First-principles data

r2SCANh gives HgZn₃Si₄As₈ (P4̄) an ε(0) of 13.0.

r2SCAN+D4 gives ZrO(SeO₃) (P2₁2₁2₁) an ε(0) of 11.4.

r2SCANh gives Rb₄NaLu₃Ta₂O₁₂ (P2₁) an ε(0) of 12.5.

r2SCAN meta-GGA predicts that Li₄Zr₃S₈ (lithium zirconium sulfide) (R3̄m) has an ε(0) of 36.1.

HSEsol gives Cu₂Hg₃Ga₂S₂Cl₆ (P1̄) an ε(0) of 6.4.

HSE06 hybrid DFT gives AgPa₃N₄S₂ (P3̄m1) an ε(0) of 29.8.

In the lab, Na2W2O7 (Cmce) shows a static permittivity of 8.1 (ceramic, microwave frequency). r2SCAN meta-GGA predicts that Na₂W₂O₇ (sodium tungsten oxide) (Cmc2₁) has an ε(0) of 95.3.

r2SCAN meta-GGA predicts that Tl₂InSbSe₄ (R3̄m) has an ε(0) of 93.0.

HSE06+D3 gives Al₂SiTe (I4̄2d) an ε(0) of 11.4.

r2SCAN0 gives Rb₃ReO₅ (rubidium rhenium oxide) (P1̄) an ε(0) of 6.8.

HSE06 hybrid DFT gives La₃ThO₅N (P3̄m1) an ε(0) of 42.2.

r2SCAN+U, with HSE06's ε∞ predicts that Bi₂FeGaO₆ (bismuth iron gallium oxide) (Pc) has an ε(0) of 40.4.